Calculations on potassium trifluorochromate(II) (KCrF₃) [#62] with r2SCAN yield an energy relative to the most stable decomposition products of 67 meV atom⁻¹.
With r2SCAN, we obtain for CsRb₂GaOS₂(001) [#14] a specific surface energy of 0.30 J m⁻².
Calculations on InGaO₂ [#166] with r2SCAN yield a magnetic moment of 0.00 Bohr magnetons per atom.
Calculations on ThRhPd₂ [#51] (spin polarisation off) with r2SCAN+rVV10 yield a formation energy per atom of -0.91 eV per atom.
With HSE06, we obtain for Y₂Sc₄Si₆O₂₁ [#5] a calculated electronic band gap of 6.47 eV.
With r2SCAN, we obtain for ScOF [Pmn21] a bulk modulus B of 158 GPa.
Calculations on Cs₂TlAs₃P₄ [#9] with r2SCAN yield a r2SCAN-calculated ε_inf of 5.87.
Calculations on Gd₈Sc₈W₇TeO₄₈ [#1] with Meep, on r2SCAN with the gap of HSE06 yield a WGP ER (λ = 193 nm) of 39.5 dB and a wire-grid transmission for the passed polarisation at 193 nm of 29 %.